Computed values

a near-interface Si dangling bond with three C neighbours in SiO₂ on the polar 4H-SiC surfaces (0.8 Å into the 4H-SiC from interface 1, the Si face, (0001), of 4H-SiC against SiO2, total charge 0, reaction: Si-H → bare Si + H in a nearby bond) was studied in RPBE + transition-state theory with a kT/h prefactor (remark: one path at one site in one model; the bonds that change differ from those named; the reactants have a lower arrangement; a lower spin state wasn't relaxed; the same calculation in HSE06 missed its lab check), where its log10 k_f (k_f in s⁻¹, ZPE-corrected) at 125 °C equals -35.8 and its log10 k_f (k_f in s⁻¹, ZPE-corrected) at 400 °C equals -15.7.
Within r2SCAN + transition-state theory with a kT/h prefactor, a regular O atom near the interface between a-Al₂O₃ and the bixbyite-structure In₂O₃(001) beneath it (5.1 Å into the amorphous Al2O3 from interface 2, total charge +1, reaction: O-H → H on another O, sought towards the channel's middle) (remark: one path at one site in one model; the reactants have a lower arrangement; not checked against measurements) is found to have a log10 k_f (k_f in s⁻¹, ZPE-corrected) at 125 °C of 8.4 and a log10 k_f (k_f in s⁻¹, ZPE-corrected) at 400 °C of 10.5.
a normal Zn-O bond near the amorphous SiO₂/amorphous InGaZnO₄ interface (model 2) (0.1 Å into the amorphous SiO2 from interface 1, total charge 0, reaction: Zn-O + H2 → Zn-H + H-O) was studied in r2SCAN+rVV10 + transition-state theory with a kT/h prefactor (remark: one path at one site in one model; may include a change elsewhere in the stack; not checked against measurements), where its log10 k_f (k_f in s⁻¹, ZPE-corrected) at 125 °C equals -5.5, its log10 k_f (k_f in s⁻¹, ZPE-corrected) at 400 °C equals 2.3, its decadic logarithm of the ZPVE-corrected rate constant of the reverse reaction in s⁻¹ at 125 °C equals -1.7 and its decadic logarithm of the ZPVE-corrected rate constant of the reverse reaction in s⁻¹ at 400 °C equals 4.5.
a Si dangling bond backed by two O and one Si near the SiO₂/Si(001) interface (model 2) (0.9 Å into the amorphous SiO2 from interface 1, total charge 0, reaction: Si• + HCl → Si-Cl + H) was studied in HSE06 + transition-state theory with a kT/h prefactor (remark: one path at one site in one model; a route with other bond changes is lower; not checked against measurements), where its log10 k_f (k_f in s⁻¹, ZPE-corrected) at 125 °C equals 6.0, its log10 k_f (k_f in s⁻¹, ZPE-corrected) at 400 °C equals 9.1, its decadic logarithm of the ZPVE-corrected rate constant of the reverse reaction in s⁻¹ at 125 °C equals 6.5 and its decadic logarithm of the ZPVE-corrected rate constant of the reverse reaction in s⁻¹ at 400 °C equals 9.4.
oxygen vacancy (V_O) close to the interface between amorphous Al₂O₃ and amorphous InGa₃Zn₂O₈ (4.9 Å into the amorphous InGa3Zn2O8 from interface 1, total charge +1, reaction: H in the O vacancy → the vacancy + H on a nearby anion) was studied in HSE06 + transition-state theory with a kT/h prefactor (remark: one path at one site in one model; not checked against measurements), where its log10 k_f (k_f in s⁻¹, ZPE-corrected) at 125 °C equals 4.4, its log10 k_f (k_f in s⁻¹, ZPE-corrected) at 400 °C equals 8.1, its decadic logarithm of the ZPVE-corrected rate constant of the reverse reaction in s⁻¹ at 125 °C equals 7.0 and its decadic logarithm of the ZPVE-corrected rate constant of the reverse reaction in s⁻¹ at 400 °C equals 9.6.
Within r2SCAN + transition-state theory with a kT/h prefactor, an O vacancy near the interface of SiO₂ on Si₀.₇₅Ge₀.₂₅(001) strained to Si (2.0 Å into the amorphous SiO2 from interface 1, total charge 0, reaction: Si-Si + H2 → Si-H + H-Si) (remark: one path at one site in one model; may include a change elsewhere in the stack; the reactants have a lower arrangement; not checked against measurements) is found to have a log10 k_f (k_f in s⁻¹, ZPE-corrected) at 125 °C of -9.6 and a log10 k_f (k_f in s⁻¹, ZPE-corrected) at 400 °C of -0.2.
an Si2=N• dangling bond near the Si₃N₄/polar GaN interfaces (3.3 Å into the amorphous Si3N4 from interface 2, the N face, (000-1), of GaN against Si3N4, total charge 0, reaction: N• + H2 → N-H + H) was studied in LC-ωPBE + transition-state theory with a kT/h prefactor (remark: one path at one site in one model; the released atom ends up bonded, not free; more than one step, with one saddle converged; not checked against measurements), where its log10 k_f (k_f in s⁻¹, ZPE-corrected) at 125 °C equals 6.6 and its log10 k_f (k_f in s⁻¹, ZPE-corrected) at 400 °C equals 9.4.
Within r2SCAN + transition-state theory with a kT/h prefactor, an O vacancy near the interface of amorphous Al2O3 on ZnO(11-20) (5.3 Å into the amorphous Al2O3 from interface 1, total charge +1, reaction: H in the O vacancy → the vacancy + H on a nearby anion) (remark: one path at one site in one model; not checked against measurements) is found to have a log10 k_f (k_f in s⁻¹, ZPE-corrected) at 125 °C of -25.1 and a log10 k_f (k_f in s⁻¹, ZPE-corrected) at 400 °C of -9.3.
Within r2SCAN + transition-state theory with a kT/h prefactor, regular O atom near the a-HfO₂/a-In₃GaZn₂O₈ interface (0.1 Å into the amorphous HfO2 from interface 2, total charge +1, reaction: O-H → H on another O, sought towards the channel's middle) (remark: one path at one site in one model; may include a change elsewhere in the stack; not checked against measurements) is found to have a log10 k_f (k_f in s⁻¹, ZPE-corrected) at 125 °C of 8.8, a log10 k_f (k_f in s⁻¹, ZPE-corrected) at 400 °C of 10.7, a decadic logarithm of the ZPVE-corrected rate constant of the reverse reaction in s⁻¹ at 125 °C of 1.7 and a decadic logarithm of the ZPVE-corrected rate constant of the reverse reaction in s⁻¹ at 400 °C of 6.5.
oxygen vacancy (V_O) close to the interface between amorphous Al₂O₃ and amorphous InGaZn₄O₇ (0.4 Å into the amorphous Al2O3 from interface 2, total charge +2, reaction: H in the O vacancy + H on a nearby anion → the vacancy + H2) was studied in r2SCAN + transition-state theory with a kT/h prefactor (remark: one path at one site in one model; an end point may not be fully relaxed; more than one step, with one saddle converged; not checked against measurements), where its log10 k_f (k_f in s⁻¹, ZPE-corrected) at 125 °C equals 3.8 and its log10 k_f (k_f in s⁻¹, ZPE-corrected) at 400 °C equals 7.8.
Ge dangling bond back-bonded to two Ge and one O near the SiO₂/Ge(001) interface (0.6 Å into the Ge from interface 1, total charge 0, reaction: Ge• + H2 → Ge-H + H) was studied in r2SCAN+rVV10 + transition-state theory with a kT/h prefactor (remark: one path at one site in one model; the released atom ends up bonded, not free; not checked against measurements), where its log10 k_f (k_f in s⁻¹, ZPE-corrected) at 125 °C equals 3.7 and its log10 k_f (k_f in s⁻¹, ZPE-corrected) at 400 °C equals 7.7.
a Si dangling-bond defect with one Si–O and two Si–Si back bonds near the interface of the HfO₂/nitrided SiO₂ bilayer on (001)-oriented Si (0.4 Å into the Si from interface 1, the upper (001) face of Si against SiO2, total charge 0, reaction: Si• + H2 → Si-H + H) was studied in r2SCAN + transition-state theory with a kT/h prefactor (remark: one path at one site in one model; the released atom ends up bonded, not free; the same calculation in HSE06 missed its lab check), where its log10 k_f (k_f in s⁻¹, ZPE-corrected) at 125 °C equals 3.9 and its log10 k_f (k_f in s⁻¹, ZPE-corrected) at 400 °C equals 7.8.
an O3≡Ge• dangling bond near the GeO₂/Ge(001) interface (3.7 Å into the amorphous GeO2 from interface 2, total charge 0, reaction: Ge-H + HF → Ge-F + H2) was studied in r2SCAN + transition-state theory with a kT/h prefactor (remark: one path at one site in one model; not checked against measurements), where its log10 k_f (k_f in s⁻¹, ZPE-corrected) at 125 °C equals -8.5, its log10 k_f (k_f in s⁻¹, ZPE-corrected) at 400 °C equals 0.5, its decadic logarithm of the ZPVE-corrected rate constant of the reverse reaction in s⁻¹ at 125 °C equals -9.6 and its decadic logarithm of the ZPVE-corrected rate constant of the reverse reaction in s⁻¹ at 400 °C equals -0.2.
Within r2SCAN+rVV10 + transition-state theory with a kT/h prefactor, a Si dangling bond (backed by two N and one O) near the interface of Si2N2O on Si(001) (3.4 Å into the amorphous Si2N2O from interface 2, total charge 0, reaction: Si-H + H′2 → Si-H′ + HH′) (remark: one path at one site in one model; not checked against measurements) is found to have a log10 k_f (k_f in s⁻¹, ZPE-corrected) at 125 °C of -16.7, a log10 k_f (k_f in s⁻¹, ZPE-corrected) at 400 °C of -4.4, a decadic logarithm of the ZPVE-corrected rate constant of the reverse reaction in s⁻¹ at 125 °C of -16.8 and a decadic logarithm of the ZPVE-corrected rate constant of the reverse reaction in s⁻¹ at 400 °C of -4.4.
Within r2SCAN + transition-state theory with a kT/h prefactor, oxygen vacancy (V_O) close to the interface between amorphous Al₂O₃ and amorphous InGaZnO₄ (1.2 Å into the amorphous Al2O3 from interface 1, total charge +1, reaction: H in the O vacancy → the vacancy + H on a nearby anion) (remark: one path at one site in one model; the reactants have a lower arrangement; not checked against measurements) is found to have a log10 k_f (k_f in s⁻¹, ZPE-corrected) at 125 °C of -9.0 and a log10 k_f (k_f in s⁻¹, ZPE-corrected) at 400 °C of 0.2.
intact Al–O bond near the amorphous Al₂O₃/amorphous In₃GaZn₂O₈ interface (2.8 Å into the amorphous Al2O3 from interface 2, total charge 0, reaction: Al-O + H2O → Al-OH + H-O) was studied in r2SCAN+rVV10 + transition-state theory with a kT/h prefactor (remark: one path at one site in one model; the bonds that change differ from those named; may include a change elsewhere in the stack; not checked against measurements), where its log10 k_f (k_f in s⁻¹, ZPE-corrected) at 125 °C equals 7.7 and its log10 k_f (k_f in s⁻¹, ZPE-corrected) at 400 °C equals 10.0.